Simulation summary

Task: estimate the DFT (r2SCAN) result for Mo1 Ta1 Ti2 (Immm, #71).
Answer: partial DOS of Ti 3d states at EF per eV and Ti atom 1.22, partial DOS of Ta 5d states at EF per eV and Ta atom 0.77 and partial DOS of Mo 4d states at EF per eV and Mo atom 0.47

Task: estimate the DFT (r2SCAN) result for Ca1 Ge3 Ir6 Si1 (P-6m2, #187).
Answer: partial DOS of Ca 3d states at EF per eV and Ca atom 0.16, partial DOS of Ir 5d states at EF per eV and Ir atom 0.39, partial DOS of Ge 4s states at EF per eV and Ge atom 0.031, partial DOS of Ge 4p states at EF per eV and Ge atom 0.14 and partial DOS of Si 3p states at EF per eV and Si atom 0.10